Simulation summary

DFT (r2SCAN) predicts that I substituting for Se (3-fold site) in a sheet of Bi2Sb2Se3Te3 (1 in 6) has an a-axis lattice constant of 4.327 angstrom, a b lattice parameter of 7.348 angstrom, a distance between the outermost atomic planes of 7.597 angstrom, an average of the 3 shortest interatomic distances from the doping site of 3.245 angstrom and a change in the in-plane area per atom of 3.536 %.

hybrid DFT (HSE06) gives VCsI₃ (P6₃/mmc) (remark: not the ground state) an a-axis lattice constant of 8.276 angstrom, a c lattice constant of 7.005 angstrom, a theoretical density of 4.513 g cm⁻³, an average nearest-neighbor distance of 3.123 angstrom and a shortest interatomic contact of 2.869 angstrom. Experimentally, it has a = 8.1, c = 6.77 Å (CsNiCl3 type).

DFT (r2SCAN) predicts that AlLu₃N (Pm3̄m) has an a-axis lattice constant of 4.620 angstrom, a theoretical density of 9.528 g cm⁻³, an average nearest-neighbor distance of 2.501 angstrom and a mean Lu–neighbor distance (2 nearest neighbors) of 2.310 angstrom.

hybrid DFT (HSE06) gives Re substituting for Li in Li2O (Fm-3m) (2.5% Re) an a-axis lattice constant of 4.657 angstrom and a volumetric strain based on volume per atom of 6.007 %.

DFT (r2SCAN) gives Zn₃Cd₂S₃Se₂ (R3m) an a-axis lattice constant of 4.004 angstrom and a c lattice constant of 49.85 angstrom.

DFT (r2SCAN) predicts that Zr3Ge (I-4) has an a-axis lattice constant of 11.13 angstrom and a c lattice constant of 5.468 angstrom.

DFT (r2SCAN) predicts that a Ge_Ga center in GaSr₂BaO₄F (I4/mcm) (1 in every 4 substituted) has an a-axis lattice constant of 6.919 angstrom, a c lattice constant of 11.50 angstrom, an average of the 4 shortest interatomic distances from the doping site of 1.926 angstrom and a volumetric strain based on volume per atom of 1.052 %.

DFT (r2SCAN) predicts that In₈PAs₃Sb₄ (R3m) has an a-axis lattice constant of 4.462 angstrom and a c lattice constant of 87.51 angstrom.

DFT-PBEsol predicts that a Se_S center in SmCsS₂ (P6₃/mmc) (with 25% selenium) has an a-axis lattice constant of 4.188 angstrom, a c lattice constant of 15.88 angstrom, an average of the 3 shortest interatomic distances from the doping site of 2.903 angstrom and a volumetric strain based on volume per atom of 2.833 %.

DFT-PBEsol predicts that a Nb_Ti center in CoFeTi₂Sb₂ (P4̄m2) (1 in every 8 substituted) has an a-axis lattice constant of 4.136 angstrom, a c lattice constant of 5.838 angstrom, an average of the 4 shortest interatomic distances from the doping site of 2.514 angstrom and a volumetric strain based on volume per atom of 0.102 %.

DFT (r2SCAN) gives Ir₃W (Pmmn) an a-axis lattice constant of 4.365 angstrom, a b lattice parameter of 5.522 angstrom, a c lattice constant of 4.807 angstrom, a theoretical density of 21.80 g cm⁻³, an average nearest-neighbor distance of 2.692 angstrom and a shortest interatomic contact of 2.685 angstrom.

DFT (r2SCAN) gives Fe2ZnAl (I-4m2) an a-axis lattice constant of 3.644 angstrom and a c lattice constant of 7.656 angstrom.

DFT (r2SCAN) gives CaPb3 (Pm-3m) an a-axis lattice constant of 4.923 angstrom. In the lab, CaPb3 (Pm-3m) shows a = 4.9 Å (cP4).

DFT (r2SCAN) gives ZnIrY (Cmcm) an a-axis lattice constant of 4.132 angstrom, a b lattice parameter of 9.885 angstrom and a c lattice constant of 5.536 angstrom.

DFT (r2SCAN) gives a W_Hf center in Ti₂ZrHfN₄ (R3̄m) (1 in every 4 substituted) an a-axis lattice constant of 3.110 angstrom, a c lattice constant of 30.34 angstrom, an average of the 6 shortest interatomic distances from the doping site of 2.229 angstrom and a volumetric strain based on volume per atom of -1.019 %.

DFT (r2SCAN) predicts that Ge substituting for As in Sr2Ni2As2N (C2/m) (1 in 8) has an a-axis lattice constant of 11.63 angstrom, a b lattice parameter of 3.973 angstrom, a c lattice constant of 7.062 angstrom, an average of the 3 shortest interatomic distances from the doping site of 2.354 angstrom and a volumetric strain based on volume per atom of 0.126 %.